- AlSc2In2N5 [Imm2]: DFT (PBEsol) electron effective mass 0.47 m_e